Calculated properties

formula	space group	case	method	remark	result
K2TiRuO6	#225	neutral Ti vacancy, 40-atom cell	DFT-r2SCAN	-	average DOS within approximately ±0.4 eV of the Fermi level 0.237 states/eV per atom
TaZn3	P63/mmc	(0001) surface, 15.5 Å film	vdW-DF3-opt1	-	average DOS within approximately ±0.2 eV of the Fermi level 0.583 states/eV per atom
RhTaO4	#13	-	DFT-r2SCAN	-	reciprocal of the direction-averaged inverse hole effective mass 1.577 m0
(10-11) Au6CuSn12 surface	#148	7.7 Å film	DFT-r2SCAN	-	surface energy 0.6 J/m^2
(010) NbW2 surface	#65	13.5 Å film	HISS	doubtful: it includes the strain energy of another functional's geometry	surface energy 3.4 J/m^2
(100) CaY3Zr2N6 surface	#12	7.1 Å film	r2SCAN+rVV10+SOC	doubtful: it includes the strain energy of another functional's geometry	surface energy 1.6 J/m^2
(110) Ba5Mg4Ga surface	#123	8.8 Å film	SG4	doubtful: it includes the strain energy of another functional's geometry	surface energy 0.5 J/m^2
Pt2CuAl2	#127	-	DFT-HSE06	-	average DOS within approximately ±0.4 eV of the Fermi level 0.184 states/eV per atom
Zr3S3Se2Te	#8	2D form, 2 layers	HSE06+D3	-	calculated minimum vertical band gap 0.738 eV
VSnGe	#153	-	DFT-PBEsol	-	formation enthalpy 0.0 eV/atom
TlInF3	#12	-	r2SCAN+SOC	doubtful: it includes the strain energy of another functional's geometry	formation enthalpy -2.3 eV/atom
MgSc4ZnO8	#160	neutral Sc vacancy (6-fold site), 28-atom cell	DFT-PBEsol	-	M_tot per cell 3 μ_B; highest spin moment of any atom 0.603 μ_B